Computed values

Q: What does r²SCAN+rVV10 give for a surface Co atom (bonded to 9 Co, and to W of the adsorbate; 0.1 Å below the adsorbate-free surface's top heavy atom) beside the adsorbed product of the step WF6 → WF5* + F* on bare Co(0001) (coverage 1.19 per nm²) (remark: the product may have lower forms)?
A: The smallest bond length d(Co–Co) is 2.35 Å, the max. Co-Co bond distance is 2.55 Å and the Co–W bond length to the adsorbate is 2.24 Å.